{"compound": "CaCoPdGe2", "space_group": "I-4m2, No. 119", "system": "neutral Pd vacancy, 25-atom cell", "method": "r2SCAN", "density of states within about 0.4 eV of the Fermi level [states/eV per atom]": 0.509, "spin polarisation near the Fermi level [%]": -3.95, "net spin moment of the cell [μB]": 4.733, "largest spin moment on one atom [μB]": 1.308}
{"compound": "ErCo2Si2", "space_group": "I4/mmm, No. 139", "system": "substitutional Al impurity at the Si site, 25% Al", "method": "PBEsol", "density of states within about 0.4 eV of the Fermi level [states/eV per atom]": 1.398, "spin polarisation near the Fermi level [%]": -61.89, "net spin moment of the cell [μB]": 5.314, "largest spin moment on one atom [μB]": 2.627}
{"compound": "Ti3C2Si", "space_group": "P63/mmc", "system": "Lu substituting for Ti (6-fold site), 1 in 24", "method": "HISS", "density of states within about 0.4 eV of the Fermi level [states/eV per atom]": 0.245}
{"compound": "MoPt2-type WPt2", "system": "substitutional Ca impurity at the Pt site, 25% Ca", "method": "MS-PBEl", "density of states within about 0.4 eV of the Fermi level [states/eV per atom]": 0.723}
{"compound": "Ir4Al3Sn3", "space_group": "P2/m, No. 10", "method": "PBEsol", "density of states within about 0.4 eV of the Fermi level [states/eV per atom]": 0.308}
{"compound": "MgLaCu2Si2", "space_group": "C2/m, No. 12", "method": "r2SCAN", "density of states within about 0.4 eV of the Fermi level [states/eV per atom]": 0.340}
{"compound": "RhCo2NiAl4", "space_group": "R-3m, No. 166", "method": "r2SCAN", "density of states within about 0.4 eV of the Fermi level [states/eV per atom]": 0.282, "spin polarisation near the Fermi level [%]": 27.47, "largest spin moment on one atom [μB]": 0.946}
{"compound": "Ti3Mo3Ge2Si", "space_group": "P31m, No. 157", "system": "neutral Ti-on-Ge antisite, 27-atom cell", "method": "OFR2", "density of states within about 0.4 eV of the Fermi level [states/eV per atom]": 0.764}
{"compound": "Nb8CN3", "space_group": "P-3m1, No. 164", "system": "substitutional Cl impurity at the N site (site 2 of 2), 1 in 12", "method": "HSE06", "density of states within about 0.4 eV of the Fermi level [states/eV per atom]": 0.356}
{"compound": "Pt2S2SeTe", "space_group": "Cm, No. 8", "system": "neutral Cu at an interstitial site, 36-atom cell", "method": "r2SCAN", "density of states within about 0.4 eV of the Fermi level [states/eV per atom]": 0.266}
{"compound": "TaSn3S8", "space_group": "P-3m1, No. 164", "method": "rVV10", "density of states within about 0.4 eV of the Fermi level [states/eV per atom]": 0.222}
{"compound": "Sr2Ca3Zn2", "space_group": "P-1", "system": "neutral Ca vacancy (4-fold site), 35-atom cell", "method": "r2SCAN", "density of states within about 0.4 eV of the Fermi level [states/eV per atom]": 1.038}
{"compound": "LiO8", "space_group": "P-1, No. 2", "system": "substitutional Ca impurity at the Li site, 1 in 4", "method": "LDA", "remark": "doubtful: a missing or small moment may come from starting with too little spin, or none", "density of states within about 0.4 eV of the Fermi level [states/eV per atom]": 0.360}
{"compound": "Sr2RuZnO6", "space_group": "C2/m", "system": "Al substituting for Zn, 1 in 4", "method": "PBEsol", "density of states within about 0.4 eV of the Fermi level [states/eV per atom]": 0.350, "spin polarisation near the Fermi level [%]": 63.83, "net spin moment of the cell [μB]": 8.987, "largest spin moment on one atom [μB]": 1.203}
{"compound": "Ca2Pt7GaP3", "space_group": "I-4m2, No. 119", "system": "neutral Pt vacancy (site 1 of 4), 26-atom cell", "method": "PBEsol", "density of states within about 0.4 eV of the Fermi level [states/eV per atom]": 0.348}
{"compound": "SnSi15", "space_group": "P3m1, No. 156", "system": "neutral Si vacancy (site 5 of 15), 64-atom cell", "method": "r2SCAN", "density of states within about 0.4 eV of the Fermi level [states/eV per atom]": 0.088}
{"compound": "Hf2NbTi2C5", "space_group": "R-3m, No. 166", "system": "substitutional Ag impurity at the Ti site, 1 in 8", "method": "PBEsol", "density of states within about 0.4 eV of the Fermi level [states/eV per atom]": 0.308}
{"compound": "SnSb11", "space_group": "P3m1, No. 156", "method": "r2SCAN+SOC", "density of states within about 0.4 eV of the Fermi level [states/eV per atom]": 0.236}
{"compound": "Co3Si", "space_group": "P6_3/mmc, No. 194", "system": "substitutional Mo impurity at the Co site, 1 in 18", "method": "HSE06", "density of states within about 0.4 eV of the Fermi level [states/eV per atom]": 0.468}
{"compound": "MnCo2Sn", "space_group": "Fm-3m", "system": "Ag substituting for Mn, 25% Ag", "method": "HSE03", "density of states within about 0.4 eV of the Fermi level [states/eV per atom]": 0.437, "spin polarisation near the Fermi level [%]": -51.11, "net spin moment of the cell [μB]": 26.44, "largest spin moment on one atom [μB]": 4.120}
{"compound": "Au8In", "space_group": "C2/m, No. 12", "method": "r2SCAN", "density of states within about 0.4 eV of the Fermi level [states/eV per atom]": 0.292}
{"compound": "YZrCu4Si4", "space_group": "P4/mmm", "system": "Fe substituting for Cu, 25% Fe", "method": "PBEsol", "density of states within about 0.4 eV of the Fermi level [states/eV per atom]": 0.421, "spin polarisation near the Fermi level [%]": -4.80, "net spin moment of the cell [μB]": 1.07, "largest spin moment on one atom [μB]": 1.032}
{"compound": "U3Ru2NiAl3", "space_group": "P31m, No. 157", "system": "neutral H at an interstitial site, 27-atom cell", "method": "r2SCAN", "density of states within about 0.4 eV of the Fermi level [states/eV per atom]": 1.018, "spin polarisation near the Fermi level [%]": 45.90, "net spin moment of the cell [μB]": 17.06, "largest spin moment on one atom [μB]": 2.054}
{"compound": "MnIrPtGa", "space_group": "I-4m2, No. 119", "system": "substitutional Al impurity at the Ga site, 1 in 8", "method": "PBEsol", "density of states within about 0.4 eV of the Fermi level [states/eV per atom]": 0.331, "net spin moment of the cell [μB]": 0.067, "largest spin moment on one atom [μB]": 3.518}
{"compound": "Mg9In4", "space_group": "I4/m, No. 87", "system": "substitutional Ca impurity at the Mg site (site 3 of 3), 1 in 27", "method": "mBEEF", "density of states within about 0.4 eV of the Fermi level [states/eV per atom]": 0.388}
{"compound": "SrCoRuGe2", "space_group": "I-4m2, No. 119", "system": "substitutional Ir impurity at the Co site, 1 in 5", "method": "GAM", "density of states within about 0.4 eV of the Fermi level [states/eV per atom]": 0.529}
{"compound": "palladium trifluoride", "space_group": "R-3c, No. 167", "system": "neutral Pd vacancy, 32-atom cell", "method": "r2SCAN", "density of states within about 0.4 eV of the Fermi level [states/eV per atom]": 0.743}
{"compound": "Hf6CoP2", "space_group": "P31m, No. 157", "method": "BEEF-vdW", "density of states within about 0.4 eV of the Fermi level [states/eV per atom]": 0.717}
{"compound": "C15 NbCr2", "system": "substitutional vanadium impurity at the Nb site, 1 in 8", "method": "MS2", "density of states within about 0.4 eV of the Fermi level [states/eV per atom]": 1.045}
{"compound": "Nb3B2", "space_group": "P4/mbm, No. 127", "system": "substitutional Mn impurity at the Nb site (12-fold site), 2.78% Mn", "method": "SOGGA", "density of states within about 0.4 eV of the Fermi level [states/eV per atom]": 0.322}
{"compound": "vanadyl molybdate", "space_group": "P4/n, No. 85", "system": "substitutional Te impurity at the Mo site, 1 in 4", "method": "PBEsol", "density of states within about 0.4 eV of the Fermi level [states/eV per atom]": 0.239, "net spin moment of the cell [μB]": 0.000, "largest spin moment on one atom [μB]": 0.000}
{"compound": "Sr6Rh2Ag", "space_group": "P-31m, No. 162", "method": "SCAN", "density of states within about 0.4 eV of the Fermi level [states/eV per atom]": 0.545}